DFT results

Mo₃V₈ in C2/m, (0 0 1) slab, d_slab = 11.3 Å; r²SCAN; near-Fermi-level density of states (DOS, window half-width ≈ 0.2 eV): 1.146 states/eV per atom
Ce₂Si₇ in Cmmm, (1 1 0) slab, d_slab = 5.7 Å; r²SCAN (remark: doubtful: the average over energy may be far from the value at the Fermi level itself, and can even change the other way); near-Fermi-level density of states (DOS, window half-width ≈ 0.2 eV): 1.038 states/eV per atom
Pt₂HfScSr in I4̄m2, (1 0 0) slab, d_slab = 6.8 Å; rev-vdW-DF2; near-Fermi-level density of states (DOS, window half-width ≈ 0.2 eV): 0.937 states/eV per atom
Pd₃W in Pmmn; GGA-PBEsol; near-Fermi-level density of states (DOS, window half-width ≈ 0.2 eV): 0.642 states/eV per atom; Voigt–Reuss–Hill shear modulus: 97.07 GPa; Young's modulus (Voigt–Reuss–Hill average): 258.8 GPa; Voigt-Reuss-Hill Poisson ratio ν_VRH: 0.333; polycrystalline longitudinal sound velocity: 5.197 km/s; isotropic aggregate V_S: 2.601 km/s